Calculated properties

Q³ α-cristobalite SiO2(101) surface (4.9 SiOH nm⁻²), band of the bend of OH bonded to Si (mixed with the motion of the slab's own bonds; the lower in wavenumber of 2 such; one mode per cell) at the reacting site after the step O-HfCl3* + MeNH2 → O-HfCl2(NHMe)* + HCl (earlier: HfCl4 binds at O-H and loses Cl as HCl), 1.6 nm² cell by rev-vdW-DF2 (remark: not checked against measurements; the product may have lower forms; less sure, as it couples to atoms that were held) -> IR intensity per cell with the field normal to the surface 99 km/mol